First-principles data

We ran r²SCAN on a (131) slab of Ca5CuO6 [C2/m] (Ca5CuO6-terminated, with Ca5CuO6 beneath) and found that its surface energy is 0.69 J/m2.
When a (210) slab of wurtzite-stannite copper zinc tin sulfide (Cu2ZnSnS4-terminated, with Cu2ZnSnS4 beneath) is calculated with r²SCAN, the outer atoms move out from slab middle (Sn) is 0.43 Å, the outer atoms move out from slab middle (Zn) is -0.56 Å and the outer atoms move out from slab middle (Cu) is -0.62 Å.
When a Ti-for-Ge substitution (TiGe) in hexagonal germania is calculated with PBE0, the transition level above valence band (+1/0) is 0.64 eV.
When interstitial O (O_i) diffusion in diamond-cubic silicon [Fd-3m] (net charge 0) is calculated with HSE06 (remark: At the highest saddle the closed shell isn't the lowest electronic state), the migration barrier (in all three dimensions) is 2.77 eV.